First-principles data

formula	symmetry	case	method	half the trace of the surface stress tensor (tensile positive) [N/m]
hexagonal potassium hexafluoromanganate(IV)	-	(10-10) surface, a half layer of K termination above F	r2SCAN+U	-0.3
orthorhombic Sn2Zn3Ru2(100) surface	Pnma, no. 62	RuZn termination above Zn	r²SCAN	2.0
orthorhombic Ga9Pd2Yb3(100) surface	Immm, no. 71	Ga9Pd2Yb3 termination above Ga9Pd2Yb3	r²SCAN	1.9
monoclinic RuSc3C4(100) surface	C2/m, no. 12	Sc termination above 2 C	r²SCAN	1.6
tetragonal GaAg2Ca5(110) surface	I4/mcm, no. 140	a half layer of Ca4Ag2 termination above Ag	r²SCAN	0.5
cubic GeAs4S8(100) surface	F-43m, no. 216	As2S4 termination above Ge	r²SCAN	1.0
orthorhombic IrRuO4(010) surface	Cmmm, no. 65	O termination above RuIrO2	r²SCAN	1.4
rhombohedral MoTi3C4(0001) surface	R-3m, no. 166	a half layer of Mo termination above C	r²SCAN	0.4